formula	symmetry	system	theory	calculated band gap [eV]	lab value
H2KNaTe2	Pm	+1.2% strain applied along the [010] axis	PBE+D3	2.15	-
BST50	Imm2	-	PBE	2.15	Ba0.5Sr0.5TiO3 (alloy, Pm-3m): optical gap 3.05 eV (film, spin-coated at 5500 rpm on Si(100), annealed 850 C, reflectance Tauc plot)